First-principles data

Crystal	Symmetry	Case	Functional	Film RI at 365 nm	Extinction coefficient k of the film at 365 nm
rhombohedral FeRh15O24	R3	gap: HSE06, wavelength: 365, period: 100, width: 30, height: 150	r2SCAN+U with the gap of HSE06, with independent particles	4.13	1.81
epsilon-TiO	-	gap: HSE06, wavelength: 365, period: 100, width: 30, height: 150	r2SCAN, with independent particles	2.08	2.92